Simulation summary

gas-phase WHF fragmenting into WH and atomic fluorine / CCSD(T)//ωB97X-D3(BJ) (remark: not checked against measurements) / bond strength (BDE, 0 K): 5.59 eV
gas-phase dissociation ZnEt(OiPr) → Zn(OiPr) + C2H5 / ωB97M-V//ωB97X-D3(BJ) (remark: not checked against measurements) / bond strength (BDE, 0 K): 2.97 eV
gas-phase dissociation Ir(MeCp)(C2H4) → Ir(MeCp) + C2H4 / r²SCAN-D4//ωB97X-D3(BJ) (remark: not checked against measurements) / bond strength (BDE, 0 K): 3.07 eV
gas-phase dissociation C2F5CH=CH2 → CH2CHCF2 + CF3, parent molecule: 3,3,4,4,4-pentafluoro-1-butene / PBE0-D3(BJ)//ωB97X-D3(BJ) (remark: not checked against measurements) / bond strength (BDE, 0 K): 3.24 eV
the gas-phase dissociation SnH(NH2) → SnH + NH2 / ωB97M-V//ωB97X-D3(BJ) (remark: not checked against measurements) / bond strength (BDE, 0 K): 3.17 eV
gas-phase dissociation imidazole → C3H3N2 (SMILES C1=CN=C[N]1) + H / PBE0-D3(BJ)//ωB97X-D3(BJ) (remark: not checked against measurements) / bond strength (BDE, 0 K): 4.03 eV
gas-phase dissociation Zr(NEtMe) → Zr + NEtMe / r²SCAN-D4//ωB97X-D3(BJ) (remark: not checked against measurements; a ground state's spin is unsure; an atom's spin-orbit lowering may be too small) / bond strength (BDE, 0 K): 3.38 eV
gas-phase dissociation WOCl4(PMe3) → WOCl3(PMe3) + Cl / PBE0-D3(BJ)//ωB97X-D3(BJ) (remark: not checked against measurements) / bond strength (BDE, 0 K): 2.22 eV
gas-phase dissociation MoO2Cl(OiPr) → MoO2(OiPr) + Cl / B2GP-PLYP-D3(BJ)//ωB97X-D3(BJ) (remark: not checked against measurements) / bond strength (BDE, 0 K): 4.46 eV
gas-phase dissociation InH2Ph → InH2 + Ph / ωB97M-V//ωB97X-D3(BJ) (remark: not checked against measurements) / bond strength (BDE, 0 K): 3.22 eV
gas-phase dissociation SnCl2(NEtMe) → SnCl(NEtMe) + Cl / ωB97M-V//ωB97X-D3(BJ) (remark: not checked against measurements) / bond strength (BDE, 0 K): 2.25 eV
gas-phase HfClBr fragmenting into HfCl and atomic bromine / CCSD(T)//ωB97X-D3(BJ) (remark: not checked against measurements) / bond strength (BDE, 0 K): 4.46 eV
gas-phase dissociation Al(iPr)Cl → AlCl + iPr / CCSD(T)//ωB97X-D3(BJ) (remark: not checked against measurements) / bond strength (BDE, 0 K): 1.04 eV
gas-phase dissociation TaCl4(SMe) → TaCl3(SMe) + Cl / ωB97M-V//ωB97X-D3(BJ) (remark: not checked against measurements) / bond strength (BDE, 0 K): 3.54 eV
gas-phase dissociation SeH(OEt) → SeH + OEt / B2GP-PLYP-D3(BJ)//ωB97X-D3(BJ) (remark: not checked against measurements; a structure keeps a stray imaginary mode) / bond strength (BDE, 0 K): 2.13 eV
the gas-phase dissociation Mo(vinyl)F5 → Mo(vinyl)F4 + F / r²SCAN-D4//ωB97X-D3(BJ) (remark: not checked against measurements) / bond strength (BDE, 0 K): 3.54 eV